Relaxed structures from a DFT study of N on O's site near the interface of amorphous Al2O3 on amorphous InGaZnO4

They can include metastable forms and reference structures, such as a clean host or a free molecule. Learned potentials proposed many of the starting structures, and made any amorphous part.

A periodic cell (Al104Ga40In40NO315Zn40, charge +4, net moment 1 μB), relaxed in HSE06:
540
Lattice="11 11 0 -11 11 0 0 0 25.6374" pbc="T T T"
O -3.441 9.447 0.175
O 7.601 9.415 0.221
O 0.28 9.861 0.219
O 0.3 20.889 0.215
Ga -2.696 3.701 0.284
Ga -2.682 14.71 0.276
In 2.559 3.806 0.443
Zn 7.064 11.252 0.515
In 2.554 14.975 0.541
O -5.276 7.17 0.643
Zn -4.081 11.21 0.622
Zn -7.423 11.458 0.631
Zn 3.571 11.919 0.611
O 5.649 7.131 0.66
In 3.481 7.175 0.785
In -7.402 7.495 1.037
O 1.385 7.631 1.003
In -1.631 9.041 0.996
In -1.555 20.019 0.998
Ga -5.299 5.298 1.064
O -2.03 5.264 1.057
In -0.088 6.095 1.074
Ga -5.265 16.243 1.061
O -2.059 16.293 1.084
In -0.086 17.106 1.079
O 1.387 18.649 1.067
O -5.104 14.215 1.18
O 5.853 14.195 1.217
O 3.856 5.236 1.323
O 3.852 16.376 1.301
O -1.977 2.621 1.642
Zn -0.073 2.878 1.59
O -7.648 9.757 1.572
O -7.844 13.138 1.624
O -1.901 13.638 1.583
Zn 0.001 13.827 1.608
O 0.44 0.982 1.697
O 0.395 11.899 1.717
Zn -9.518 9.535 1.795
Zn 1.369 9.475 1.804
O 2.969 13.219 1.844
O 0.886 4.455 2.143
O 0.9 15.45 2.133
O 6.234 11.335 2.229
N 3.263 9.524 2.296
O -5.205 11.238 2.303
O -2.211 10.53 2.43
O -1.369 7.493 2.464
O 8.978 10.435 2.504
Ga -5.25 13.057 2.535
O -1.355 18.491 2.517
O 3.795 8.294 2.62
Ga 5.948 13.064 2.598
O -4.61 5.518 2.849
Zn -2.564 5.737 2.916
O 3.753 10.517 2.941
O -4.65 16.652 2.897
O -6.686 7.661 3.046
Zn -2.495 16.762 2.959
Ga -0.661 11.262 3.057
Ga 10.498 11.259 3.064
Ga -8.148 12.97 3.401
O 0.37 9.69 3.494
In -6.731 9.827 3.457
Zn -2.219 13.83 3.46
O 0.489 20.685 3.482
Zn -2.085 2.793 3.555
O 1.071 6.775 3.627
Ga 2.853 12.923 3.657
O 1.081 17.75 3.662
O -3.883 12.993 3.79
Ga 1.349 4.935 3.877
Ga -0.338 7.926 3.926
In 7.428 10.701 3.904
O -6.405 13.665 3.892
Zn 4.961 15.639 3.924
Ga 1.32 15.911 3.871
Ga -0.259 18.967 3.933
O 7.248 12.95 4.023
O 4.663 13.548 3.951
Zn -5.993 15.647 3.955
In -3.653 10.828 4.059
O -1.648 4.507 4.25
Zn 2.878 7.249 4.173
O -8.064 11.333 4.153
O -1.62 15.471 4.237
Zn 2.901 18.105 4.236
O 1.713 3.043 4.333
In -4.976 7.268 4.28
O 3.228 5.301 4.435
In 6.17 7.281 4.363
O -4.988 9.322 4.421
O 6.007 9.277 4.394
O -0.904 12.456 4.436
O 1.633 14.055 4.434
O -0.802 1.399 4.476
O 3.19 16.161 4.48
O -3.063 6.889 4.974
Zn -9.352 10.133 5.038
O -7.989 8.799 5.12
Zn 1.39 9.945 5.143
O 2.714 11.647 5.091
O -3.008 17.798 5.127
In 4.377 10.305 5.156
O 2.902 8.727 5.375
O -2.254 10.043 5.429
Ga -5.227 13.33 5.443
Ga 5.991 13.434 5.387
O 6.28 15.221 5.43
Zn -0.108 14.119 5.545
O -4.694 15.116 5.472
Zn 0.078 2.986 5.61
O -0.343 8.111 5.728
O 8.446 10.145 5.681
O -0.415 19.2 5.725
O 0.847 4.925 5.787
O 0.764 16.019 5.777
O -4.411 11.796 5.916
In -2.683 5.015 5.955
O 5.834 11.737 5.961
In 2.731 3.923 6.134
O -5.985 6.722 6.096
O 5.059 6.761 6.056
In -2.563 15.863 6.059
In 2.57 15.077 6.244
In -1.436 11.654 6.389
In -2.361 8.24 6.544
In 9.803 11.506 6.469
O -6.814 13.366 6.598
Zn 0.256 6.5 6.726
O -10.153 10.728 6.717
Zn 0.321 17.636 6.71
In -2.328 19.179 6.666
O 0.594 10.724 6.776
O -1.674 13.827 6.781
In -7.07 8.27 6.911
O -1.28 2.585 7.005
Zn 2.127 12.015 7.019
Zn -5.241 16.251 7.021
O 1.494 2.523 7.122
Zn -8.304 11.888 7.091
In 3.724 7.785 7.235
O 4.438 9.877 7.249
O 1.225 13.715 7.187
O 4.269 14.621 7.24
O -6.858 10.38 7.287
Zn 5.618 16.213 7.287
O -1.612 6.312 7.367
O -1.49 17.248 7.408
O 1.762 18.697 7.596
O 4.023 4.528 7.728
O 1.582 7.641 7.728
In 6.513 10.65 7.688
In -4.63 10.785 7.672
O -3.549 4.396 7.769
O -3.994 8.77 7.754
Ga 0.673 9.281 7.938
Ga 0.845 20.309 7.919
O 7.143 8.642 8.033
O -3.685 15.638 7.962
O 8.452 11.423 8.139
O -2.563 11.497 8.139
O 3.812 5.711 8.519
In 8.095 13.543 8.545
Ga -6.592 13.571 8.51
In -2.986 13.64 8.535
O -4.91 12.841 8.633
O -0.851 20.065 8.64
O -1.01 9.07 8.66
O 3.253 12.004 8.72
O 6.111 12.76 8.673
Ga 4.438 13.476 8.657
In 0.249 2.994 8.767
Zn -2.384 5.46 9.005
O -6.811 8.311 9.018
In 0.241 14.119 8.985
O -5.349 5.99 9.118
Ga 3.911 10.089 9.06
O -7.714 12.114 9.093
Zn -2.307 16.561 9.055
Ga -7.114 10.2 9.186
O 4.182 8.22 9.268
O 1.945 9.732 9.306
O -9.024 9.725 9.37
O -0.008 1.07 9.503
O 0.002 12.13 9.525
O -1.537 3.766 9.644
In -4.758 8.023 9.569
O -1.586 14.811 9.642
Zn 2.254 18.603 9.585
Zn 1.92 7.685 9.745
O 5.657 10.35 9.783
O -5.303 10.364 9.767
In 6.291 8.12 9.903
O 1.655 3.891 9.991
In 9.396 10.921 9.989
In -1.63 10.977 9.966
O 1.721 15.009 10.033
Ga -1.237 7.921 10.145
Zn 1.695 11.474 10.093
O -6.598 14.432 10.148
O -2.866 7.013 10.176
Zn -9.36 11.434 10.185
Ga -0.967 18.963 10.166
O 4.388 14.426 10.265
O -2.627 18.073 10.259
Ga 4.075 5.268 10.419
O 0.183 6.849 10.373
O 0.488 17.927 10.391
Ga 4.659 16.279 10.452
Zn 6.219 12.076 10.62
Zn -4.828 12.168 10.559
O -2.906 12.55 10.585
O 8.119 12.481 10.605
O 3.195 17.45 10.808
O 5.47 6.367 10.95
O 2.799 6.585 10.987
Ga 2.854 2.923 11.115
O -1.331 9.399 11.302
Ga 2.81 14.068 11.252
O -1.205 20.401 11.347
In 1.071 5.308 11.563
O -8.842 12.386 11.728
O 2.158 12.419 11.656
In 1.214 16.413 11.673
In -1.803 2.814 11.796
In -1.844 13.851 11.824
Ga 4.211 7.608 11.885
O -7.626 9.389 11.87
O -5.547 5.92 12.019
Zn -3.485 6.255 12.01
Ga -6.783 7.56 11.998
O -5.125 8.481 11.959
O 3.332 9.346 11.959
O 5.905 8.602 12.089
Zn -2.974 17.384 12.074
O 3.146 4.383 12.178
O -5.782 12.269 12.203
O -0.047 14.718 12.245
O -0.03 3.656 12.29
O 5.243 12.221 12.255
O -2.847 4.522 12.409
Zn -6.024 10.365 12.438
O -2.876 15.586 12.421
O 2.874 15.311 12.541
Zn 4.957 10.351 12.576
O -0.861 1.066 12.837
O -0.886 12.12 12.799
Ga 0.953 1.262 13.111
Ga -1.244 8.938 13.095
Ga 0.931 12.324 13.054
O -2.718 7.756 13.197
Ga -1.145 20.051 13.18
Ga 2.145 9.25 13.325
O -2.65 18.861 13.282
O 0.55 8.26 13.379
Ga -8.697 9.124 13.374
O 3.839 7.008 13.54
Zn 4.376 15.925 13.504
O 3.282 18.355 13.533
O 0.563 19.303 13.466
Zn 4.202 5.028 13.633
O 0.681 5.588 13.624
Ga -5.115 13.148 13.642
Ga 5.954 13.04 13.714
O -3.25 13.255 13.739
O 0.529 16.667 13.658
Ga -4.331 8.452 13.752
Ga 6.691 8.474 13.848
O 7.809 13.185 13.776
O -5.166 14.972 13.919
O -4.758 10.21 14.046
O -9.435 10.762 13.956
O 1.501 10.833 13.971
O 5.901 14.845 14.009
Al 0.091 4.001 14.092
Al -3.227 4.066 14.073
Al 0.066 15.029 14.069
Al -3.261 15.118 14.082
O 6.255 10.229 14.163
O 1.102 2.575 14.329
O 1.077 13.598 14.3
Al 0.659 6.964 14.632
O -1.488 9.95 14.578
O 9.526 9.97 14.703
Al 0.638 18.013 14.708
O -1.536 3.818 14.85
In -1.717 12.096 14.793
In 9.304 12.078 14.846
O -1.558 14.807 14.833
O -3.511 5.588 15.043
O 3.066 9.151 14.979
O -7.84 9.247 15.121
O -3.497 16.624 15.066
O -5.228 7.625 15.228
Al -7.331 7.521 15.348
Al 3.739 7.478 15.328
O 5.794 7.633 15.316
O -5.674 12.51 15.328
O 5.334 12.484 15.402
O 4.16 16.717 15.371
O 4.176 5.689 15.597
O -0.788 7.232 15.565
Al -4.827 10.972 15.638
O 2.031 6.771 15.654
Al 1.999 10.424 15.711
Al -8.998 10.454 15.694
O -0.778 18.261 15.699
O 3.102 3.439 15.838
Al -5.139 5.715 15.849
Al 6.198 10.977 15.751
O 3.099 14.429 15.844
O 1.999 17.782 15.752
Al -5.109 16.712 15.913
Al -1.14 8.974 16.026
Al 1.44 2.546 16.097
O 0.687 4.292 16.092
Al 2.47 5.075 16.149
Al -2.351 6.503 16.069
Al 1.436 13.537 16.065
O 0.682 15.282 16.077
Al 2.469 16.065 16.105
Al -2.35 17.527 16.136
O -3.184 11.344 16.188
Al -1.133 20.001 16.186
O 7.837 11.348 16.273
O -8.712 12.03 16.323
O 2.286 12.019 16.299
O -2.77 8.266 16.369
O 8.208 8.283 16.422
O 0.489 9.645 16.37
O -0.433 12.883 16.409
Al -6.375 13.788 16.422
Al 4.615 13.792 16.439
O 0.533 20.668 16.39
O -0.43 1.898 16.454
Al -1.148 3.593 16.677
Al -1.14 14.575 16.66
O -5.443 9.78 16.778
O 5.538 9.781 16.846
O -5.159 15.073 16.769
O 5.776 15.123 16.787
Al -4.45 8.252 16.923
Al 6.536 8.251 16.982
O -2.044 5.158 17.204
O -2.86 13.789 17.25
O -2.042 16.131 17.214
O -7.021 7.678 17.298
O 3.959 7.7 17.309
O 8.111 13.827 17.253
O -4.301 6.415 17.358
O -4.289 17.407 17.409
Al -3.689 4.334 17.628
O 2.731 10.153 17.617
O -8.232 10.186 17.694
Al -3.657 15.282 17.656
Al -6.774 9.325 17.839
Al -3.075 12.139 17.767
Al 7.918 12.186 17.818
O 2.504 5.247 17.898
Al 4.198 9.328 17.877
O -6.67 12.956 17.927
O 4.31 12.954 17.945
O 2.537 16.223 17.867
O 1.563 2.603 18.069
Al 0.983 9.58 18.089
Al -8.333 12.081 18.149
Al 2.65 12.074 18.14
O 1.556 13.585 18.054
Al 1.035 20.599 18.094
Al 2.751 17.887 18.339
Al 2.76 6.902 18.365
O -0.655 3.525 18.504
O -0.644 14.512 18.497
O -0.809 20.106 18.502
Al -0.085 1.803 18.648
O 1.395 7.959 18.593
O -0.788 9.097 18.576
O -4.489 11.542 18.643
Al 1.177 15.308 18.645
O 1.394 18.964 18.58
Al 1.15 4.322 18.662
O -4.259 8.51 18.706
O 6.501 11.564 18.677
O -1.639 11.802 18.729
Al -0.082 12.793 18.653
O 6.74 8.504 18.762
O -10.104 11.218 18.832
O 0.909 11.209 18.827
O 9.354 11.826 18.762
O 0.118 5.762 18.909
O 0.148 16.752 18.9
Al -3.787 6.799 19.146
Al -1.538 5.063 19.214
Al -1.509 16.051 19.209
Al -3.764 17.788 19.171
O -3.524 4.752 19.335
O -2.054 6.847 19.34
Al -0.302 7.447 19.288
O -2.027 17.84 19.316
Al -0.282 18.443 19.264
O -3.504 15.739 19.352
Al -5.854 12.522 19.466
Al 5.12 12.526 19.488
O -6.435 9.359 19.626
O 4.559 9.371 19.643
Al 9.494 10.302 19.64
Al -1.506 10.305 19.651
Al -4.606 9.978 19.784
Al 6.393 9.998 19.809
O -7.629 11.907 19.878
O 3.357 11.873 19.878
O 3.476 17.739 19.945
O 3.509 6.744 19.954
O -5.041 6.396 20.35
O 1.909 15.236 20.344
O 0.471 1.92 20.448
O 1.898 4.261 20.353
O 5.991 6.396 20.38
O -2.994 10.176 20.495
O 8.011 10.188 20.512
O 0.476 12.912 20.453
O -4.996 13.812 20.452
O 5.978 13.822 20.467
Al -6.146 7.774 20.723
Al 4.884 7.78 20.721
Al -10.017 11.202 20.713
Al 0.987 11.204 20.727
O -8.913 9.771 20.841
Al -4.818 15.626 20.791
Al 6.158 15.635 20.788
O -1.215 4.706 20.936
O 2.07 9.768 20.856
Al -7.227 10.485 20.924
O -5.406 11.363 20.875
O 5.579 11.373 20.906
O -1.211 15.708 20.934
O 0.106 7.477 21.012
Al 3.763 10.467 20.959
O 0.111 18.49 20.993
Al 2.981 5.484 21.063
O -0.551 10.391 21.082
Al 2.962 16.48 21.061
O -0.537 21.354 21.065
O -4.794 8.792 21.447
Al 1.33 3.002 21.464
O 6.206 8.808 21.481
Al 1.32 14.005 21.473
O 4.401 4.582 21.654
Al 1.666 8.174 21.746
O 4.376 15.582 21.681
Al 1.676 19.173 21.747
Al 0.081 5.773 21.789
Al -4.377 12.668 21.798
Al 6.595 12.691 21.822
Al 0.059 16.792 21.795
O -7.38 8.228 21.99
O 3.638 8.278 21.969
O 1.849 6.302 22.142
Al -3.401 9.62 22.114
Al 7.604 9.64 22.138
O 1.822 17.283 22.142
O -2.717 13.346 22.239
O 8.27 13.356 22.229
O -3.805 4.855 22.299
O -3.802 15.849 22.312
Al -2.118 4.208 22.373
Al -2.106 15.204 22.387
O -10 11.464 22.528
O -8.291 13.444 22.49
O 2.689 13.443 22.527
O 0.474 3.985 22.617
O 1.001 11.456 22.562
O 0.442 14.97 22.624
O -7.118 10.927 22.734
O 3.872 10.931 22.773
Al -0.401 10.233 22.856
Al -6.836 14.346 22.896
Al 4.129 14.366 22.947
Al -0.377 21.224 22.852
O -1.943 9.061 22.967
O 9.064 9.076 22.985
O -3.975 11.109 22.998
O 7.007 11.123 23.029
O -1.192 5.913 23.08
O -5.373 13.378 23.114
O 5.611 13.418 23.146
O -1.229 16.933 23.064
O 0.754 8.852 23.242
Al -8.518 11.837 23.278
Al 2.471 11.837 23.326
O 0.781 19.851 23.253
O -5.967 6.445 23.647
Al -6.846 7.915 23.611
Al 4.183 7.973 23.579
Al -4.429 5.734 23.703
O 5.022 6.48 23.655
Al -1.731 7.44 23.711
Al -5.627 10.833 23.695
Al 5.361 10.847 23.735
Al -4.433 16.753 23.702
Al -1.74 18.451 23.732
Al -2.298 12.693 23.845
Al 8.733 12.724 23.822
O -1.658 3.53 24.191
O -3.412 7.125 24.175
O -5.63 9.127 24.217
O -1.004 11.5 24.191
O 10.01 11.528 24.177
O -1.661 14.513 24.204
O -3.427 18.147 24.204
Al 0.121 3.936 24.296
O 5.374 9.148 24.275
Al 0.127 14.868 24.31
O 2.831 8.101 24.692
O 4.023 14.398 24.742
O -6.919 14.458 24.668
O 2.849 19.053 24.751
Al 1.011 8.373 24.941
O -8.834 11.542 24.942
O 2.189 11.469 25.01
Al -5.262 13.635 24.994
Al 5.747 13.676 25.021
Al 1.062 19.371 24.971
O -4.341 4.556 25.088
O 7.533 12.969 25.134
O -4.312 15.584 25.078
O 1.049 5.121 25.192
O -0.754 7.642 25.184
Al -4.453 8.189 25.151
Al 6.537 8.185 25.217
O -5.785 11.798 25.198
O 5.209 11.828 25.233
O -3.488 12.944 25.161
O 0.993 16.093 25.197
O -0.725 18.637 25.185
O 0.609 2.58 25.328
O 0.629 13.518 25.325
Al 0.464 0.724 25.471
Al 0.442 11.695 25.492
